Compound  Space group  Case  Method  Remark  Result
(010) surface of fluorinated β-Ga2O3, 11.6 F atoms/nm²  -  ligand transfer F* + PCl3 → Cl* + PFCl2, which hands Cl to a top Ga atom (originally bonded to 3 F and 2 O), 1.37 nm² cell  ωB97M-V//r²SCAN+rVV10  r2SCAN+rVV10 missed its lab check on barriers; the surface is metastable, as it has a lower form  barrier height measured from the adsorbed state 0.71 eV; ETS relative to the separated reactants -0.11 eV; reverse barrier from the adsorbed products 1.09 eV
hydroxylated (-111) facet of m-HfO2 bearing 2.3 terminal and 2.3 bridging OH groups plus 2.3 adsorbed H2O per nm²  -  adsorbed product of the step O-H* + Ta(NMe2)5 → O-Ta(NMe2)4* + HNMe2, coverage 0.76 per nm²  r²SCAN on r²SCAN+rVV10 geometries  the product may have lower forms  adsorbate-induced vacuum level shift relative to the adsorbate-free surface -0.45 eV
aniline adsorbed on chlorinated α-Al2O3(0001), with 5.1 terminal Cl and 5.1 bridging OH per nm²  -  coverage 0.73 per nm², reacted: C6H8N (with H from the surface, unbound)  r²SCAN+rVV10  not checked against measurements; other products may be lower  energy of reactive adsorption from the gas phase, negative for exothermic adsorption -1.70 eV
AlCp adsorbed on Al/Cu-terminated η2-CuAl(001) (axes b < c < a)  -  -  rev-vdW-DF2  this method missed its lab check on binding energies  Gibbs free energy change on adsorption (harmonic) at 200 °C and 10 Pa -0.13 eV; Gibbs free energy change on adsorption (harmonic) at 300 °C and 10 Pa 0.10 eV; Gibbs free energy change on adsorption (harmonic) at 400 °C and 10 Pa 0.32 eV
2-atom Nb cluster on the bare, p(2×2)-reconstructed Ge(100) surface with buckled dimers  -  lowest form found, unreacted with the surface  rev-vdW-DF2  the same calculation in r2SCAN+rVV10 missed its lab check; may include a change of the surface itself; rests on an intact structure that is metastable against reacting with the surface  energy gain per atom on clustering of isolated adatoms (positive if clustering is favourable) -0.14 eV; dissociation energy for loss of one atom as an isolated adatom -0.28 eV; formation energy per metal atom (reference: bulk metal) 1.36 eV
a-In-Zn-O (cation ratio In:Zn = 5:1)  -  O atom (bonded to 4 In; 2.73 Å from the defect) at an O vacancy (charge +2; the missing O was bonded to 4 In; nearest metals In at 2.4 Å, In at 2.4 Å, In at 2.5 Å, In at 2.6 Å and Zn at 3.7 Å)  r²SCAN  such values missed their lab check; a learned potential made the glass  ¹⁷O QCC (C_Q) -2.32 MHz; quadrupolar asymmetry parameter ηQ 0.83
the reaction NiCl2* → NiCl* + Cl* on Ni-terminated δ-Ni2Si(100) (axes b < a < c) precovered with 5.7 Cl per nm²  -  1.05 nm² cell  RPBE//rev-vdW-DF2  an adsorbed state may be short-lived; the saddle has no imaginary mode on a rigid slab  reverse reaction barrier with respect to separately adsorbed products 0.97 eV
wurtzite gallium(III) nitride  -  F_i–Li_Ga complex, charge -2, spin 1/2, about Cs symmetry, nucleus: Ga with 4 N at 1.93 to 1.98 Å, 1.93 Å from the atom with the most spin, mean of 2 alike  HSE06  the isotropic part lacks core polarization  gallium-69 contact hyperfine constant -78.9 MHz; anisotropic part (A∥ − a_iso)/2 of the ⁶⁹Ga hyperfine interaction -1.76 MHz
gaseous FeCpEt(CO)2  -  name: dicarbonyl(cyclopentadienyl)(ethyl)iron  G0W0@ωB97X-D3(BJ)//ωB97X-D3(BJ)  not checked against measurements  ionisation energy of occupied level 7, counted from the highest, degenerate levels grouped 11.9 eV; ionisation energy of occupied level 8, counted from the highest, degenerate levels grouped 12.3 eV; ionisation energy of occupied level 9, counted from the highest, degenerate levels grouped 13.4 eV; ionisation energy of occupied level 10, counted from the highest, degenerate levels grouped 13.6 eV; ionisation energy of occupied level 11, counted from the highest, degenerate levels grouped 14.1 eV; ionisation energy of occupied level 12, counted from the highest, degenerate levels grouped 14.3 eV
As vacancy with added F near the interface of Al2O3 on cation-terminated In0.5Ga0.5As(001)  -  7.9 Å into the In0.5Ga0.5As from interface 1, the upper cation-terminated (001) face of In0.5Ga0.5As against Al2O3  TASK  one site in one model; one charge is only metastable; the same calculation in HSE06 missed its lab check  energy of the +1/0 transition level relative to the valence-band edge of In0.5Ga0.5As -0.25 eV
a-Ga-Zn-O (cation ratio Ga:Zn = 2:1)  -  O atom (neighbours Ga at 1.87 Å (which has 5 O), Zn at 1.89 Å (4 O), Zn at 1.91 Å (4 O)), defect-free, quenched sample 5, 1 eV broadening, energy scale calibrated to ZnO's measured peak  r²SCAN with half a core hole  such values missed their lab check; a learned potential made the glass  O K-edge onset energy (σ = 0.25 Mb) 532.13 eV; intensity-weighted mean energy of the O K-edge absorption (528–548 eV) 539.22 eV; position of the 1st of 5 absorption peaks at the O K edge 537.2 eV; O K-edge XAS peak position (peak 2 of 5) 539.1 eV; photon energy at the 3rd of 5 O K-edge absorption maxima 542.6 eV; photon energy of the 4th of 5 absorption maxima at the oxygen K edge 544.7 eV
the reaction Ru(Me-amd)2(CO)2* → Ru(CH3NC(CH3)NCH2)(Me-amd)(CO)2* + H* on Al-terminated RuAl(100) precovered with 2.5 CH3 per nm²  -  1.61 nm² cell, Me-amd: N,N'-dimethylacetamidinate  RPBE//rev-vdW-DF2  the barrier may be far too high, as the path may not begin at the reactant's lowest pose  activation energy from the adsorbed reactant 1.71 eV
free-standing Hf0.5Zr0.5O2 slab (parent phase: polar orthorhombic Pca21, orientation: (010), cation layers: 6)  -  polar axis c, Hf and Zr in alternate planes, 2×1 cell, bare, doped with 1 Sr for Hf and 1 O vacancy per 53 Å² cell, dopants in the second cation layer  LDA on r²SCAN+rVV10 geometries  not checked against measurements  energy of solution of rock-salt SrO with formation of monoclinic HfO2 0.146 eV per Sr; ΔE_vac(doped) − ΔE_vac(undoped) with ΔE_vac taken as dopant-side face minus far face -0.70 eV
2H-aluminum nitride  -  H_i–B_Al complex, net spin 1 μB at charge 0 and 0 μB at charge -1, in a metastable form at charge -1  r²SCAN  one charge is never the lowest (negative U); such values missed their lab check  E(q = 0, Req of q = -1) − E(q = 0, Req of q = 0) 1.34 eV; Huang-Rhys parameter for charge state 0, from the relaxed geometry of charge state -1 22; ħΩ (charge 0, 0/-1 configuration coordinate) 57 meV; E(q = -1, Req of q = 0) − E(q = -1, Req of q = -1) 1.07 eV; Huang-Rhys parameter for charge state -1, from the relaxed geometry of charge state 0 15; ħΩ (charge -1, 0/-1 configuration coordinate) 67 meV
surface reaction CH3CH2I_ads → C2H5_ads + I_ads on Mo(110) with 8.9 × 10¹⁴ cm⁻² of preadsorbed Cl  -  1.12 nm² cell  harmonic transition-state theory on r²SCAN+rVV10//rev-vdW-DF2  the same calculation in rev-vdW-DF2 missed its lab check on clean surfaces' barriers; the barrier may be too high, as the path starts above the reactants' lowest state; the saddle is mainly another motion than the bond's breaking  200 °C forward rate constant, log10(k/s⁻¹) -1.1; 300 °C forward rate constant, log10(k/s⁻¹) 1.2; 400 °C forward rate constant, log10(k/s⁻¹) 2.8; log10(sr) at 300 °C, with sr the reactive sticking coefficient without blocking by the layer -12.1
(2×1)-reconstructed Si(100) carrying one H on every dimer atom  -  etch step (*Si)2(*SiH)SiI + I(g) → (*Si)2SiI2 + *SiH• (I• breaking the Si-Si dimer bond), 1.18 nm² cell  r²SCAN+rVV10  not checked against measurements; without the halogen atom's spin-orbit coupling  adsorption energy before reaction (negative if bound) -0.57 eV
amorphous Si3N4 with NH2 and NH surface densities of 4.3 and 4.3 nm⁻²  -  etch step (*N)SiF3 + HF(g) → *NH + SiF4(g) (HF breaking the last Si-N back bond; once the site has reacted with 2 HF), at the Si that starts bonded to F at 1.58, F at 1.58, F at 1.58 and N at 1.67 Å, whose 1.67 Å bond breaks, 1.16 nm² cell  rev-vdW-DF2//r²SCAN+rVV10  not checked against measurements; its edge-sharing tetrahedra may be unusually reactive; one patch of a glass that a learned potential made; one site of one small amorphous model; the surface is metastable, as it has a lower form  energy of the separated products relative to the separated reactants -0.11 eV; ΔE_rxn from isolated reactants to adsorbed products (before desorption) -0.40 eV; energy required to desorb the volatile reaction product 0.29 eV
carbon  #227  V_C–B_C complex, net spin 0 μB at charge +1 and 1 μB at charge 0  HSE06  -  (+/0) donor level above the valence band 0.86 eV; (+/0) donor level below the conduction band 4.43 eV
hydroxylated (101) face of α-cristobalite SiO2 with 4.9 OH nm⁻² present as single silanols  -  band of the O-H stretch of OH bonded to Si (one mode per cell) at the reacting site before the step Ga-O-H* + HfCl4 → Ga-O-HfCl3* + HCl (earlier: GaMe3 binds at O-H and loses Me as CH4, then H2O replaces the grafted group's Me with OH, releasing CH4 (twice)), 1.6 nm² cell  PBEsol  not checked against measurements; another conformer than in r2SCAN+rVV10  integrated IR absorption intensity per cell, polarised along the surface normal 0.8 km/mol
amorphous 3:1:2 indium-gallium-zinc oxide  -  In atom (with a share of the trapped electrons; neighbours O at 2.17, 2.26, 2.30 and 2.36 Å; nearest metal Zn at 2.75 Å; 2.96 Å from the defect) at interstitial H (charge -1; as a hydroxyl; nearest metals In at 2.5 Å, In at 2.6 Å, Zn at 2.6 Å, Zn at 2.7 Å and Zn at 2.7 Å)  r²SCAN  a learned potential made the glass; metals trap two of the electrons, and in HSE06 such forms are almost never as stable as charge +1; includes a lasting rearrangement of the glass  defect-induced increase in the s-electron population of the atom's sphere 0.18
the reaction Al(Me-amd)I* → AlI* + Me-amd* on Al-terminated Ni2Al3(10-11)  -  Me-amd: N,N'-dimethylacetamidinate  r²SCAN+rVV10//rev-vdW-DF2  the same calculation in rev-vdW-DF2 missed its lab check  activation energy from the adsorbed reactant 0.84 eV
a-In-Zn-O (cation ratio In:Zn = 1:2)  -  Zn atom (neighbours O at 1.97, 1.97 and 1.97 Å; H at 1.73 Å; nearest metal In at 3.00 Å; 1.73 Å from the defect) at an O vacancy with two H 4.3 Å away (charge 0; as two H on metals; the missing O was bonded to 4 In; the metals nearest to the vacant site are In at 2.2 Å, In at 2.7 Å, In at 2.7 Å, In at 2.9 Å and Zn at 3.0 Å)  LAK ΔSCF on r²SCAN geometries  not checked against measurements; a learned potential made the glass; includes a lasting rearrangement of the glass  Zn 2p core-level binding energy shift relative to the Zn average in the defect-free film 0.11 eV
Ru(CH2CHCH2)2(ads) → Ru(CH2CHCH2)(ads) + CH2CHCH2(ads) on Ru(0001)  -  -  harmonic transition-state theory on r²SCAN+rVV10//rev-vdW-DF2  the same calculation in rev-vdW-DF2 missed its lab check on barriers; close to its periodic image, so may depend on the cell's size  200 °C forward rate constant, log10(k/s⁻¹) 7.5; 300 °C forward rate constant, log10(k/s⁻¹) 8.5; 400 °C forward rate constant, log10(k/s⁻¹) 9.2; log10 of the reverse rate constant in s⁻¹ at 300 °C, per site at unit coverages 7.0
a-Ga-Zn-O (cation ratio Ga:Zn = 5:1)  -  O atom (neighbours Ga at 1.85 Å (which has 5 O), Ga at 1.87 Å (4 O), Ga at 2.02 Å (5 O); 1.45 Å from the defect) at an O vacancy (charge +2; the missing O was bonded to 3 Ga; nearest metals Ga at 1.8 Å, Ga at 2.0 Å, Ga at 2.4 Å, Ga at 3.2 Å and Ga at 3.2 Å)  HSE06 on r²SCAN geometries  such values missed their lab check; a learned potential made the glass  ¹⁷O QCC (C_Q) 6.06 MHz; quadrupolar asymmetry parameter ηQ 0.15